Computed values

When a Ga atom (bonded to 4 O; 3.29 Å from the defect) at interstitial H (charge -1; as H on metal; nearest metals Ga at 1.6 Å, Zn at 2.4 Å, Ga at 3.3 Å, Zn at 3.4 Å and Zn at 3.5 Å) in underdense amorphous InGaZnO4 of density 4.75 g/cm³ is calculated with r2SCAN (remark: not checked against measurements; a learned potential made the glass; usually not the lowest form at this charge; without the cell's charged background, about 0.2 eV higher per unit of positive charge; with the core hole its sign may differ), the Ga 1s binding energy shift without final-state effects, relative to the Ga average in the defect-free film is -0.18 eV and the initial-state Ga 1s core-level shift (CLS) from the same atom's binding energy in the pristine structure is -0.16 eV.
When a Ga atom (bonded to 5 O; 3.99 Å from the defect) at interstitial H (charge -1; as H on metal; nearest metals Ga at 1.6 Å, Ga at 2.5 Å, Ga at 2.6 Å, Ga at 2.8 Å and Ga at 3.7 Å) in Ga2O3 in the amorphous phase is calculated with r2SCAN (remark: not checked against measurements; a learned potential made the glass; usually not the lowest form at this charge; includes a lasting rearrangement of the glass; without the cell's charged background, about 0.2 eV higher per unit of positive charge; with the core hole its sign may differ), the Ga 1s binding energy shift without final-state effects, relative to the Ga average in the defect-free film is 0.25 eV and the initial-state Ga 1s core-level shift (CLS) from the same atom's binding energy in the pristine structure is 0.13 eV.
When a Ga atom (bonded to 4 O; 3.54 Å from the defect) at interstitial H (charge +1; as a hydroxyl; nearest metals Ga at 2.4 Å, Ga at 2.5 Å, Ga at 2.5 Å, Zn at 2.6 Å and Zn at 2.7 Å) in amorphous Ga-Zn oxide (Ga:Zn = 1:1) is calculated with r2SCAN (remark: not checked against measurements; a learned potential made the glass; without the cell's charged background, about 0.2 eV higher per unit of positive charge; with the core hole its sign may differ), the Ga 1s binding energy shift without final-state effects, relative to the Ga average in the defect-free film is 0.29 eV and the initial-state Ga 1s core-level shift (CLS) from the same atom's binding energy in the pristine structure is 0.10 eV.
When a Ga atom (bonded to 4 O; 3.35 Å from the defect) at an O vacancy (charge +2; the missing O was bonded to 2 In and 1 Ga; nearest metals In at 2.0 Å, In at 2.4 Å, Ga at 2.6 Å, Ga at 3.0 Å and Ga at 3.4 Å) in amorphous indium gallium zinc oxide with an atomic ratio of In:Ga:Zn = 3:2:1 is calculated with r2SCAN (remark: not checked against measurements; a learned potential made the glass; without the cell's charged background, about 0.2 eV higher per unit of positive charge; with the core hole its sign may differ), the Ga 1s binding energy shift without final-state effects, relative to the Ga average in the defect-free film is 0.49 eV and the initial-state Ga 1s core-level shift (CLS) from the same atom's binding energy in the pristine structure is 0.21 eV.
When a Ga atom (bonded to 4 O; 2.45 Å from the defect) at interstitial H (charge -1; as H on metal; nearest metals Ga at 1.6 Å, Ga at 2.5 Å, Zn at 2.8 Å, Zn at 2.9 Å and Zn at 3.4 Å) in amorphous indium gallium zinc oxide with an atomic ratio of In:Ga:Zn = 1:3:2 is calculated with r2SCAN (remark: not checked against measurements; a learned potential made the glass; usually not the lowest form at this charge; includes a lasting rearrangement of the glass; without the cell's charged background, about 0.2 eV higher per unit of positive charge; with the core hole its sign may differ), the Ga 1s binding energy shift without final-state effects, relative to the Ga average in the defect-free film is -0.22 eV and the initial-state Ga 1s core-level shift (CLS) from the same atom's binding energy in the pristine structure is 0.09 eV.
When a Ga atom (neighbours O at 1.83, 1.84, 1.86 and 1.92 Å; nearest metal Zn at 2.95 Å; 2.43 Å from the defect) at interstitial H (charge +1; as a hydroxyl; nearest metals Ga at 2.4 Å, Zn at 2.5 Å, Ga at 2.7 Å, Ga at 2.8 Å and Zn at 2.8 Å) in amorphous Ga-Zn-O with Ga:Zn = 2:1 is calculated with r2SCAN (remark: not checked against measurements; a learned potential made the glass; without the cell's charged background, about 0.2 eV higher per unit of positive charge; with the core hole its sign may differ), the Ga 1s binding energy shift without final-state effects, relative to the Ga average in the defect-free film is 0.62 eV and the initial-state Ga 1s core-level shift (CLS) from the same atom's binding energy in the pristine structure is 0.72 eV.
When a Ga atom (bonded to 5 O; 3.84 Å from the defect) at interstitial H (charge +1; as a hydroxyl; nearest metals Ga at 2.4 Å, Zn at 2.5 Å, Zn at 2.5 Å, Zn at 2.6 Å and Zn at 2.8 Å) in amorphous Ga-Zn oxide (Ga:Zn = 1:2) is calculated with r2SCAN (remark: not checked against measurements; a learned potential made the glass; includes a lasting rearrangement of the glass; without the cell's charged background, about 0.2 eV higher per unit of positive charge; with the core hole its sign may differ), the Ga 1s binding energy shift without final-state effects, relative to the Ga average in the defect-free film is 0.06 eV and the initial-state Ga 1s core-level shift (CLS) from the same atom's binding energy in the pristine structure is -0.08 eV.
When a Ga atom (bonded to 4 O; 3.67 Å from the defect) at an O vacancy (charge 0; the missing O was bonded to 2 In and 1 Ga; nearest metals Ga at 1.7 Å, In at 1.9 Å, In at 2.0 Å, Ga at 3.7 Å and In at 3.7 Å) in amorphous In-Ga-O with In:Ga = 1:1 is calculated with r2SCAN (remark: not checked against measurements; a learned potential made the glass; the structure isn't a minimum in HSE06; with the core hole its sign may differ), the Ga 1s binding energy shift without final-state effects, relative to the Ga average in the defect-free film is -0.22 eV and the initial-state Ga 1s core-level shift (CLS) from the same atom's binding energy in the pristine structure is 0.02 eV.
When a Ga atom (with a share of the trapped electrons; neighbours O at 1.81, 1.87 and 1.90 Å; nearest metal Zn at 2.40 Å; 4.15 Å from the defect) at interstitial H (charge -1; as a hydroxyl; nearest metals Zn at 2.2 Å, Ga at 2.3 Å, Zn at 2.5 Å, Zn at 2.6 Å and Zn at 2.7 Å) in amorphous Ga-Zn oxide (Ga:Zn = 1:5) is calculated with r2SCAN (remark: not checked against measurements; a learned potential made the glass; metals trap two of the electrons, and in HSE06 such forms are almost never as stable as charge +1; includes a lasting rearrangement of the glass; without the cell's charged background, about 0.2 eV higher per unit of positive charge; with the core hole its sign may differ), the Ga 1s binding energy shift without final-state effects, relative to the Ga average in the defect-free film is -0.59 eV and the initial-state Ga 1s core-level shift (CLS) from the same atom's binding energy in the pristine structure is -1.13 eV.
We ran r2SCAN on a Ga atom (bonded to 5 O; to 6 O without the defect; 3.89 Å from the defect) at an O vacancy (charge 0; the missing O was bonded to 2 In and 2 Ga; nearest metals In at 2.0 Å, In at 2.0 Å, Ga at 2.1 Å, Ga at 2.5 Å and Ga at 3.1 Å) in amorphous In-Ga-O with In:Ga = 1:5 (remark: not checked against measurements; a learned potential made the glass; with the core hole its sign may differ) and found that its Ga 1s binding energy shift without final-state effects, relative to the Ga average in the defect-free film is -0.16 eV and its initial-state Ga 1s core-level shift (CLS) from the same atom's binding energy in the pristine structure is -0.09 eV.
When a Ga atom (with a share of the trapped electrons; neighbours O at 1.94, 2.00 and 2.02 Å; nearest metal Zn at 2.40 Å; 3.71 Å from the defect) at interstitial H (charge -1; as a hydroxyl; nearest metals Ga at 2.4 Å, Ga at 2.6 Å, Ga at 2.6 Å, Ga at 2.8 Å and Zn at 2.8 Å) in amorphous Ga-Zn-O with Ga:Zn = 5:1 is calculated with r2SCAN (remark: not checked against measurements; a learned potential made the glass; it may ionize in a larger cell; metals trap two of the electrons, and in HSE06 such forms are almost never as stable as charge +1; includes a lasting rearrangement of the glass; without the cell's charged background, about 0.2 eV higher per unit of positive charge; with the core hole its sign may differ), the Ga 1s binding energy shift without final-state effects, relative to the Ga average in the defect-free film is -0.39 eV and the initial-state Ga 1s core-level shift (CLS) from the same atom's binding energy in the pristine structure is -0.54 eV.
We ran r2SCAN on a Ga atom (with a share of the trapped electrons; neighbours O at 1.97, 1.97 and 1.98 Å; H at 1.88 Å; nearest metal Zn at 2.37 Å; 1.82 Å from the defect) at an O vacancy holding one H (charge -1; as H on metal; the missing O was bonded to 2 Ga and 1 Zn; nearest metals Ga at 1.8 Å, Zn at 2.0 Å, Ga at 2.4 Å, Zn at 2.5 Å and Zn at 3.1 Å) in amorphous In-Ga-Zn oxide (In:Ga:Zn = 1:3:6) (remark: not checked against measurements; a learned potential made the glass; it may ionize in a larger cell; metals trap two of the electrons, and in HSE06 such forms are almost never as stable as charge +1; without the cell's charged background, about 0.2 eV higher per unit of positive charge; with the core hole its sign may differ) and found that its Ga 1s binding energy shift without final-state effects, relative to the Ga average in the defect-free film is -0.24 eV and its initial-state Ga 1s core-level shift (CLS) from the same atom's binding energy in the pristine structure is -0.24 eV.